DFT results

SnS [P4/nmm]
functional: r2SCAN+rVV10
occupation n_5s per Sn atom: 1.8
occupied Sn 5s band center relative to the valence band maximum: -5.55 eV
occupation n_5p per Sn atom: 1.7
occupation n_3p per S atom: 4.6
occupied S 3p band center relative to the valence band maximum: -3.10 eV

Sc3Ga3Al [C2/m]
functional: r2SCAN
occupation n_3p per Al atom: 2.2
mean energy of the filled aluminum 3p states measured from the Fermi level: -3.61 eV

YPd2Ag3 [P6/mmm]
functional: r2SCAN
occupation n_4d per Y atom: 1.7
mean energy of the filled yttrium 4d states measured from the Fermi level: -2.65 eV
occupation n_4d per Pd atom: 9.5
mean energy of the filled palladium 4d states measured from the Fermi level: -2.67 eV
occupation n_4d per Ag atom: 9.8
mean energy of the filled silver 4d states measured from the Fermi level: -4.97 eV

RaTlIO6 [P312]
functional: r2SCAN
occupation n_2p per O atom: 5.0
occupied O 2p band center relative to the valence band maximum: -2.14 eV

In2SrGe [P2_1/m]
functional: r2SCAN
occupation n_4p per Ge atom: 3.0
mean energy of the filled germanium 4p states measured from the Fermi level: -3.22 eV

HfPd2 [Cmcm]
functional: r2SCAN
occupation n_5d per Hf atom: 2.8
mean energy of the filled hafnium 5d states measured from the Fermi level: -3.02 eV
occupation n_4d per Pd atom: 9.2
mean energy of the filled palladium 4d states measured from the Fermi level: -3.64 eV

NpPbTl2Cl8 [P2/m]
functional: r2SCAN+U
occupation n_6s per Tl atom: 1.9
occupied Tl 6s band center relative to the valence band maximum: -3.17 eV
occupation n_6p per Tl atom: 0.7
occupation n_6s per Pb atom: 2.0
occupied Pb 6s band center relative to the valence band maximum: -6.50 eV
occupation n_6p per Pb atom: 1.2

VAlO3 [P1]
functional: r2SCAN+U
occupation n_3p per Al atom: 0.6
occupied Al 3p band center relative to the valence band maximum: -6.36 eV
occupation n_3d per V atom: 3.2
occupied V 3d band center relative to the valence band maximum: -2.83 eV
occupation n_2p per O atom: 5.1
occupied O 2p band center relative to the valence band maximum: -5.09 eV